DFT results

DD-RSH-CAM gives interstitial Ta in ZnTe [F-43m] a Ta–Zn nearest-neighbour bond length for charge +2 of 2.85 angstrom, a Ta–Zn nearest-neighbour bond length for charge +1 of 2.67 angstrom, a Ta–Zn nearest-neighbour bond length for charge 0 of 2.65 angstrom and a Ta–Zn nearest-neighbour bond length for charge -1 of 2.67 angstrom.